* free-standing (101) slab of tetragonal (P42/nmc) ZrO2 with 6 cation layers, (hkl) on the 3.6 × 3.6 × 5.2 Å cell, no adsorbates, 1 Hf replacing Zr per 45 Å² in-plane cell, dopants in the first subsurface cation plane: PBEsol on r2SCAN+rVV10 geometries (remark: the same calculation in r2SCAN+rVV10 missed its lab check) segregation energy from the film's middle (negative if favorable) -0.008 eV per Hf
* a free-standing (111) film of 6 cation layers cut from cubic (fluorite, Fm-3m) CeO2, 1×2 cell, bare, doped with 1 Hf for Ce per 102 Å² cell, dopants in the second cation layer: r2SCAN on r2SCAN+rVV10 geometries (remark: the same calculation in r2SCAN+rVV10 missed its lab check) segregation energy from the film's middle (negative if favorable) -0.040 eV per Hf